Calculated properties

At the TASK level, trigonal Si3Sn in No. 156 ((0001) biaxial strain, ε = -0.75%) shows a calculated minimum vertical band gap of 0.871 eV.
At the HSE06 level, tetragonal AuLi3Pt2 in No. 123 (P = 3 GPa) shows a mean atomic volume of 13.4 A^3/atom.
At the LDA level, MgCd3S2Se2 in R3m (+2% biaxial strain in the (0001) plane, other dimensions held) shows an E_strained − E_unstrained of 8.688 meV/atom and a mean in-plane stress σ∥ (positive = tensile) of 3.303 GPa.
At the PBEsol level, tetragonal AuGaZr2 in No. 139 shows a ρ0 × λ (∥ c) of 15.71 10⁻¹⁶ Ω m², a Poisson's ratio (Voigt–Reuss–Hill average) of 0.383, a longitudinal acoustic velocity (polycrystalline average) of 4.175 km/s, a shear sound speed (polycrystalline) of 1.817 km/s and a ΘD (elastic) of 230.8 K.
When GaN (zincblende, F-43m) at ambient pressure is measured, the band gap is 3.3 eV (0 K, direct). At the r2SCAN level, zinc-blende GaN in F-43m (at 4 GPa) shows a calculated minimum vertical band gap of 2.253 eV.
According to HSE06, rhombohedral AuC4N4Na3 in No. 161 has a min. optical phonon freq. at Γ (imag. as negative) of 25.54 1/cm.
At the r2SCAN+D3(BJ) level, Y3Se2SF3 in R32 shows an electron effective mass m* of 0.34 mₑ.
At the PET-OMAD-S (machine-learned potential) level, rhombohedral AuBiS2 in No. 166 shows a bulk modulus B of 50 GPa.
According to MS2, orthorhombic KLiO in No. 64 (remark: doubtful: it includes the strain energy of another functional's geometry) has an enthalpy of formation of -1.51 eV atom⁻¹.
According to r2SCAN, tetragonal Al2Ga3N6Y in No. 115 (remark: doubtful) has a harmonic mean of the directional hole effective masses of 0.843 mₑ.
Experiment gives O3SnZn (R-3) a = 5.284, c = 14.091 Å (ilmenite, powder X-ray diffraction). According to r2SCAN, ilmenite-type O3SnZn has a mass density of 6.763 g/cm³, a mean nearest-neighbor separation of 2.030 Å, a lattice parameter along the a axis of 5.299 Å, a c-axis lattice parameter of 14.06 Å and a ⟨d⟩ from the Sn site to its 6 NNs of 2.078 Å.
At the PBEsol level, Mg2Hf2Pd in I4/mmm shows a mean atomic volume of 19.9 A^3/atom.
At the HSE06+D3(BJ) level, monoclinic SbScSe3 in No. 11 (uniaxial strain ε = -2% along [100]) shows a calculated minimum vertical band gap of 1.351 eV, an E_strained − E_unstrained of 2.423 meV/atom and a uniaxial stress (tension positive) of -1.543 GPa.
At the HSE06 level, fluorite-type BaBr2 (remark: without LO-TO splitting) shows a highest phonon wavenumber at q = 0 (without LO–TO splitting) of 101 1/cm.
According to r2SCAN+D3(BJ), SrSc2O4 in Fd-3m has a highest Γ-point phonon frequency of the simulation cell of 646.2 1/cm.
At the r2SCAN level, MnRhPtSn in F-43m shows an enthalpy of formation of -0.52 eV atom⁻¹.
According to WC, BaCd2O3 in P-3m1 has a mean atomic volume of 15.1 A^3/atom.
At the MS-B86bl level, ScNb3Zr2 in P-62m shows a DOS near EF (about ±0.2 eV) of 1.224 states/eV per atom.
According to sX-LDA, Zn4SSe3 in I-42m has a calculated minimum vertical band gap of 2.454 eV.
According to AM05+SOC, hexagonal Cd2Nb in No. 191 has a DOS near EF (about ±0.2 eV) of 1.146 states/eV per atom and a mean magnitude of the group velocity on the Fermi surface of 2.180 10⁵ m/s.
At the LDA (VWN) level, orthorhombic Sb2Sc3Se in No. 71 shows a DOS near EF (about ±0.2 eV) of 0.402 states/eV per atom.
According to RPA@r2SCAN, tetragonal Co5Nb2Rh in No. 139 has an enthalpy of formation of -0.13 eV atom⁻¹.
At the HSE06+D3(BJ) level, ZrVBr6 in P-31m (at 3 GPa) shows a highest Γ-point phonon frequency of the simulation cell of 302.2 1/cm and a largest local spin magnetic moment μ_spin of 2.516 μ_B.
At the MACE-MPA-0 (machine-learned potential) level, monoclinic AlGa2LaSb4 in No. 12 shows a mean atomic volume of 26.4 A^3/atom.
According to optB88-vdW, thortveitite (O7Sc2Si2) in No. 12 ((001) biaxial strain, ε = -2.4%) has a calculated band gap of 4.45 eV.
According to MACE-MPA-0+D3(BJ) (machine-learned potential), orthorhombic KLaO6Zr2 in No. 44 has an enthalpy of formation of -3.37 eV atom⁻¹.
According to PBEsol, LiBaInSb2 in I-4m2 has an enthalpy of formation of -0.68 eV atom⁻¹.
According to PET-OMat-S (machine-learned potential), monoclinic HfIr6Sc4Ti in No. 12 has a min. optical phonon freq. at Γ (imag. as negative) of 63.85 1/cm.
At the r2SCAN level, tetragonal AgBO4Sn in No. 82 (remark: doubtful) shows a harmonic mean of the directional hole effective masses of 2.894 mₑ.
According to MACE-MPA-0+D3(BJ) (machine-learned potential), monoclinic Hg2Mg3S4Se2Zn in No. 6 has an enthalpy of formation of -0.90 eV atom⁻¹.
At the PBEsol level, monoclinic BiSTe in No. 12 (uniaxial strain ε = +1.2% along [010]) (remark: without LO-TO splitting) shows a highest phonon wavenumber at q = 0 (without LO–TO splitting) of 184 1/cm.
At the LDA level, BaZnGaSi2 in I-4m2 shows a DOS near EF (about ±0.2 eV) of 0.222 states/eV per atom.